With PBEsol, we obtain for a (111) film of Rh (about 11 Å thick) a N(E) within ~0.2 eV of EF of 1.518 states/eV per atom.
Calculations on the (11-20) face of CdAg [#187] (9.0 Å film) with PBEsol (remark: doubtful) yield a N(E) within ~0.2 eV of EF of 0.334 states/eV per atom.
Calculations on the (001) surface of rock-salt InN [Fm-3m] (11.6 Å film) with LDA (VWN) yield a N(E) within ~0.2 eV of EF of 0.178 states/eV per atom.
Calculations on the (100) face of NbSiAs [#129] (3.5 Å film) with PBEsol yield a N(E) within ~0.2 eV of EF of 0.815 states/eV per atom.
With PBE, we obtain for a (100) film of TiNiSi2 (about 8 Å thick (on the ordered crystal's own axes), with Zr for the outermost Ti) a N(E) within ~0.2 eV of EF of 0.393 states/eV per atom.
Calculations on the (11-20) face of TiMoN2 [#187] (5.7 Å film) with PBE yield a N(E) within ~0.2 eV of EF of 0.718 states/eV per atom.
Calculations on a sheet of WCTe [#36] (2 layers) with PBEsol yield a N(E) within ~0.2 eV of EF of 0.459 states/eV per atom.
With PBE, we obtain for a (10-10) film of SrIn2 (about 9 Å thick) (remark: doubtful) a N(E) within ~0.2 eV of EF of 0.849 states/eV per atom.
Calculations on a sheet of tetragonal FeTe [#129] (2 layers) with rev-vdW-DF2 yield a N(E) within ~0.2 eV of EF of 0.644 states/eV per atom, a spin polarization near the Fermi level of 7.47 % and a highest spin moment of any atom of 1.968 μ_B.
Calculations on a sheet of PdTiMoSe6 [#8] (2 layers) with PBE+D3(BJ) yield a N(E) within ~0.2 eV of EF of 0.217 states/eV per atom.
Calculations on the (100) face of NbWSi4 [#12] (12.1 Å film) with rSCAN yield a N(E) within ~0.2 eV of EF of 0.492 states/eV per atom.
Calculations on the (001) face of rock salt LaSe [#225] (15.3 Å film) with PBE+SOC yield a N(E) within ~0.2 eV of EF of 0.529 states/eV per atom.
With r²SCAN+rVV10, we obtain for TaAg [P4/nmm] a N(E) within ~0.2 eV of EF of 0.775 states/eV per atom and a mean magnitude of the group velocity on the Fermi surface of 4.424 10⁵ m/s.
With PBEsol, we obtain for the (110) face of MnFeNi2 [#123] (5.6 Å film) a N(E) within ~0.2 eV of EF of 0.843 states/eV per atom, a spin polarization near the Fermi level of -52.45 % and a highest spin moment of any atom of 4.003 μ_B.
Calculations on the (110) face of Heusler FeCo2Ge [#225] (4.0 Å film) with PBE yield a N(E) within ~0.2 eV of EF of 0.887 states/eV per atom, a spin polarization near the Fermi level of -44.60 % and a highest spin moment of any atom of 2.969 μ_B.
With PBEsol, we obtain for the (110) surface of TaTiC2 [P4/mmm] (4.4 Å film) a N(E) within ~0.2 eV of EF of 0.363 states/eV per atom.